DFT results

crystal	symmetry	case	method	remark	result
ZnBe4(CN2)5	P42/mmc, #131	-	r2SCANh	-	static dielectric constant 5.8
AlSiCN	P3m1	-	r2SCAN+U	-	formation energy -0.93 eV/atom
SmNiZn2	Cmcm	-	r²SCAN	-	modulus of elasticity in shear 33 GPa; elastic modulus (E) 89 GPa
ordered In0.5Al0.5O	R-3m, #166	-	r²SCAN	without spin-orbit coupling	calculated energy gap 0.00 eV
Ba8AgP5	P2221, #17	-	r2SCAN+rVV10	-	atomic volume 33.4 Å³/atom
BaSr2Ge3O9	P-1, #2	-	HSE	-	calculated minimum vertical gap between the valence and conduction bands 5.13 eV; volumetric mass density 4.78 g/cm³; energy relative to competing phases -5 meV atom⁻¹
Be2GeO4	R-3, #148	temperature: 300, mass of: Be, mass: 24.3	Boltzmann equation in PET-MAD, on a structure that the potential relaxed and DFT didn't, with Be's mass set to 24.3	-	κ_C/(κ_P + κ_C) at T = 300 K (MLIP-based phonon BTE, mass substitution on one element) 2.61 %; relative contribution of four-phonon processes to the scattering of heat-carrying modes at 300 K, from the Boltzmann transport equation with a machine-learned potential and one element's atomic mass modified 2.7 %; phonon mean free path at 50% cumulative lattice thermal conductivity at 300 K (BTE, machine-learning potential, one element's mass changed) 169.3 nm; a-axis lattice thermal conductivity at 300 K (BTE, machine-learned potential, atomic mass of one element modified) 23.41 W/m·K; κ_L along b at 300 K (BTE, MLIP, one element's mass modified) 23.41 W/m·K; phonon thermal conductivity in the c direction at 300 K from the Boltzmann transport equation using a machine-learned interatomic potential, with one element's mass altered 35.35 W/m·K
tungsten(IV) telluride (WTe2)	P63/mmc, #194	-	HSE06+D3	-	ε_∞ 15.36; frequency of the lowest-lying optic mode at the zone centre 35 cm-1; maximum zone-center phonon frequency with LO-TO splitting 264 cm-1
ZnCoAlO4	Imma, #74	temperature: 300	HSE	-	HSE06 lattice thermal conductivity κ_lat in the c direction at 300 K from the phonon Boltzmann equation 41.32 W/m·K
Ru8Ga4Sn9	C2/c, #15	-	r²SCAN	-	bulk modulus B_0 149 GPa
Cu3NiSiS5	P1, #1	-	r²SCAN	-	volumetric mass density 4.21 g/cm³; energy relative to competing phases 26 meV atom⁻¹; cohesive energy E_c 4.07 eV/atom; electronic DOS g(E_F) 0.31 per eV per atom
(001) Ta2VRe2 surface	P4/mmm, #123	-	r²SCAN	-	surface energy γ 3.51 J/m²